First-principles data

HfVO4 [Pmn21], Bi substituting for V, 1 in 4 by r2SCAN meta-GGA → cell spin magnetic moment 1.997 μ_B, highest spin moment of any atom 1.031 μ_B
O25P6Si5 [R-3, no. 148], neutral missing silicon atom (v_{Si}) (site 3 of 3), periodic cell with 36 atoms by PW91 → cell spin magnetic moment 4 μ_B, highest spin moment of any atom 0.707 μ_B
KBBF (BBe2F2KO3) [R32, no. 155], neutral missing beryllium atom (v_{Be}), periodic cell with 36 atoms by GGA-PBE → cell spin magnetic moment 2 μ_B, highest spin moment of any atom 0.310 μ_B
MoSTe3W [P3m1, no. 156], neutral missing molybdenum atom (v_{Mo}), periodic cell with 24 atoms by rVV10 (remark: doubtful: the moment doesn't fit the electron count, so bands are partly filled on this k-mesh) → cell spin magnetic moment 0.683 μ_B, highest spin moment of any atom 0.143 μ_B
ordered In0.5Ga0.5Te [P-6m2, no. 187], neutral missing gallium atom (v_{Ga}), periodic cell with 32 atoms by DFT-LDA (remark: doubtful) → cell spin magnetic moment 0.000 μ_B, highest spin moment of any atom 0.000 μ_B
Al4As2PSb [Pm, no. 6], neutral missing arsenic atom (v_{As}) (site 2 of 2), periodic cell with 32 atoms by GGA-PBEsol (remark: doubtful: the moment doesn't fit the electron count, so bands are partly filled on this k-mesh) → cell spin magnetic moment 0.702 μ_B, highest spin moment of any atom 0.056 μ_B
Cd6S3SeTe2 [P3m1, no. 156], neutral missing cadmium atom (v_{Cd}) (site 5 of 6), periodic cell with 36 atoms by GGA-PBE (remark: doubtful: the moment doesn't fit the electron count, so bands are partly filled on this k-mesh) → cell spin magnetic moment 0.667 μ_B, highest spin moment of any atom 0.069 μ_B
GeHf2O8Si [I-4, no. 82], neutral missing hafnium atom (v_{Hf}) (site 1 of 2), periodic cell with 24 atoms by GGA-PBEsol → cell spin magnetic moment 4.001 μ_B, highest spin moment of any atom 0.618 μ_B
scheelite-type GeHfO4, aluminum atom occupying a germanium lattice site (Al_{Ge}), substituted fraction x = 1/4 by GGA-PBEsol → cell spin magnetic moment 1 μ_B, highest spin moment of any atom 0.100 μ_B
hafnium selenide (HfSe2), neutral missing selenium atom (v_{Se}) in a sheet, periodic cell with 36 atoms by GGA-PBEsol (remark: doubtful) → cell spin magnetic moment 0.470 μ_B, highest spin moment of any atom 0.028 μ_B
NaO6ScSe2 [Pnma, no. 62], hafnium atom occupying a scandium lattice site (Hf_{Sc}), substituted fraction x = 1/4 by r2SCAN meta-GGA (remark: doubtful: two programs disagree under PBEsol) → cell spin magnetic moment 1.001 μ_B, highest spin moment of any atom 0.262 μ_B
gallium aluminum sulfide (GaAlS3) [R-3, no. 148], silicon atom occupying a gallium lattice site (Si_{Ga}), 12.5% Si doping by GGA-PBEsol (remark: doubtful) → cell spin magnetic moment 0.248 μ_B, highest spin moment of any atom 0.046 μ_B